Within rev-vdW-DF2, CHCCH adspecies on the Si termination of TaSi2(10-12) (remark: this method missed its lab check; the surface itself rearranges) is found to have a formation energy (against CH4(g) and H2(g)) of 3.07 eV. the CHCO/Mo(111) adsorption system was studied in rev-vdW-DF2 (remark: this method missed its lab check), where its formation energy (against CH4(g), H2O(g) and H2(g)) equals 1.02 eV. Within RPBE//rev-vdW-DF2, adsorbed cyclic CH2CH2CHCHCH on the TiN(100) surface exposing both N and Ti (remark: the same calculation in rev-vdW-DF2 missed its lab check) is found to have a formation energy (against CH4(g) and H2(g)) of 6.34 eV. Within HSE06, an interstitial N2 molecule in amorphous In-Zn oxide (In:Zn = 1:3) (at a site beside a void where it rests at charge 0 as an N2 molecule, with N bonded to no metal, and N bonded to Zn at 2.26 Å, Fermi level at the conduction band minimum, against N2 gas) (remark: a learned potential made the glass; not checked against measurements; without dispersion; one site in one model; includes a lasting rearrangement of the glass) is found to have a formation energy (charge 0) of 2.25 eV. Within optB88-vdW//rev-vdW-DF2, the OCHC(O)O/Cu(111) adsorption system (remark: the same calculation in rev-vdW-DF2 missed its lab check) is found to have a formation energy (against H2O(g), CH4(g) and H2(g)) of 3.69 eV. Within optB88-vdW//rev-vdW-DF2, MoO* on Si-terminated tetragonal MoSi2(112) precovered with 16.9 Si*/nm² (A = 1.24 nm²) (remark: the same calculation in rev-vdW-DF2 missed its lab check on clean surfaces; the surface itself rearranges; the layer rearranges into a lower form than its reference; the layer has a lower arrangement that the search missed) is found to have a formation energy (against Mo(s), H2O(g) and H2(g)) of -0.29 eV and a change in adsorption energy from the clean surface (positive if weaker) of 0.42 eV. an interstitial O2 molecule in amorphous In-Ga-Zn oxide (In:Ga:Zn = 2:1:3) (at a site beside a void where it rests at charge 0 as a triplet O2 molecule, with O bonded to Zn at 2.15 Å, and O bonded to no metal, Fermi level at the conduction band minimum, against O2 gas) was studied in r2SCAN (remark: a learned potential made the glass; not checked against measurements, and a related check on crystals missed; without dispersion; one site in one model), where its formation energy (charge 0) equals 0.91 eV and its formation energy (charge -1) equals 0.58 eV. Within optB88-vdW//rev-vdW-DF2, Ir(211) with adsorbed cyclo-CCCH2CHCCCHCH2 (remark: the same calculation in rev-vdW-DF2 missed its lab check) is found to have a formation energy (against CH4(g) and H2(g)) of 7.55 eV. SiHCl on Si-terminated MnP-type RhSi(011), axes b < a < c was studied in RPBE//rev-vdW-DF2 (remark: the same calculation in rev-vdW-DF2 missed its lab check), where its formation energy (against SiH4(g), HCl(g) and H2(g)) equals -1.27 eV. Within rev-vdW-DF2, CH adsorbed on Ru(0001) precovered with 9.8 CH per nm² (1.02 nm² cell) (remark: this method missed its lab check on clean surfaces) is found to have a formation energy (against CH4(g) and H2(g)) of 0.78 eV and a change in adsorption energy from the clean surface (positive if weaker) of 0.34 eV. a V_O filled by two H in amorphous In-Ga-O, In:Ga = 1:5 (averaged across sites, E_F at the CBM, relative to half the O2 and half the H2 energies) was studied in HSE06 (remark: a learned potential made the glass; not checked against measurements), where its formation energy (charge +2) equals 4.04 eV and its formation energy (charge 0) equals 4.10 eV. CH3CH(CH2)CH3 on Al/Co-terminated CoAl(110) was studied in rev-vdW-DF2 (remark: this method missed its lab check), where its formation energy (against CH4(g) and H2(g)) equals 1.97 eV. Al(C2H5)Cp adsorbed on Al-terminated Al3Ti(110) was studied in RPBE//rev-vdW-DF2 (remark: the same calculation in rev-vdW-DF2 missed its lab check), where its formation energy (against Al(s), CH4(g) and H2(g)) equals 7.90 eV. an O vacancy near the interface of SiO2 on Si0.75Ge0.25(001) strained to Si (SiO2 (amorphous), 0.7 Å in from interface 2, site with silicon coordination 2, μ_e at the Si0.75Ge0.25 valence band top, energy referred to O2 molecules) was studied in r2SCAN (remark: one site in one model; not checked against measurements), where its formation energy (charge +2) equals 8.19 eV, its formation energy (charge +1) equals 7.73 eV and its formation energy (charge 0) equals 5.72 eV. Within optB88-vdW//rev-vdW-DF2, atomic Al adsorbed on Al-terminated θ-CuAl2(001) (remark: the same calculation in rev-vdW-DF2 missed its lab check) is found to have a formation energy (against Al(s)) of 0.00 eV. AlCl2 adsorbed on Co(0001) was studied in optB88-vdW//rev-vdW-DF2 (remark: the same calculation in rev-vdW-DF2 missed its lab check; some starts fell apart, so it may be short-lived), where its formation energy (against Al(s), HCl(g) and H2(g)) equals -3.70 eV.